First-principles data

amorphous In-Ga-Zn oxide (In:Ga:Zn = 1:3:2), defect-free
functional: r²SCAN
remark: such values missed their lab check; a learned potential made the glass
site-averaged absolute NQCC (C_Q) of O-17, mean across 8 quenched structures: 4.19 MHz
minimum over 8 quenched structures of the average absolute quadrupolar coupling C_Q for ¹⁷O: 3.90 MHz
site-averaged absolute NQCC (C_Q) of O-17, maximum among 8 quenched structures: 4.43 MHz
1σ sample-to-sample spread in the mean absolute ¹⁷O quadrupolar coupling constant C_Q across 8 quenched samples: 0.16 MHz
average absolute ⁶⁷Zn quadrupole coupling constant C_Q over 8 quenched models: 21.7 MHz
mean size of the quadrupole coupling C_Q of ⁶⁷Zn, lowest of 8 quenched samples: 20.0 MHz

a-InGaZnO (In:Ga:Zn = 1:2:1), 99 O atoms, sample 7, generated by quenching, no defect introduced
functional: HSE06 on r2SCAN geometries
remark: such values missed their lab check; a learned potential made the glass
mean absolute ¹⁷O quadrupolar coupling constant C_Q over all sites: 4.22 MHz
mean abs(C_Q) of ¹⁷O (58 sites, O–metal CN = 3): 5.32 MHz
mean abs(C_Q) of ¹⁷O (40 sites, O–metal CN = 4): 2.68 MHz

amorphous In-Ga-Zn oxide (In:Ga:Zn = 10:1:1), 105 O atoms, defect-free, quenched sample 7
functional: HSE06 on r2SCAN geometries
remark: such values missed their lab check; a learned potential made the glass
mean absolute ¹⁷O quadrupolar coupling constant C_Q over all sites: 3.30 MHz
mean abs(C_Q) of ¹⁷O (42 sites, O–metal CN = 3): 4.61 MHz
mean abs(C_Q) of ¹⁷O (62 sites, O–metal CN = 4): 2.44 MHz

a-InGaZnO (In:Ga:Zn = 1:1:4), no defects
functional: r2SCAN with semicore states
remark: such values missed their lab check; a learned potential made the glass
site-averaged absolute NQCC (C_Q) of O-17, mean across 6 quenched structures: 3.07 MHz
minimum over 6 quenched structures of the average absolute quadrupolar coupling C_Q for ¹⁷O: 2.96 MHz
site-averaged absolute NQCC (C_Q) of O-17, maximum among 6 quenched structures: 3.19 MHz
1σ sample-to-sample spread in the mean absolute ¹⁷O quadrupolar coupling constant C_Q across 6 quenched samples: 0.08 MHz
average absolute ⁶⁷Zn quadrupole coupling constant C_Q over 6 quenched models: 20.9 MHz
mean size of the quadrupole coupling C_Q of ⁶⁷Zn, lowest of 6 quenched samples: 18.8 MHz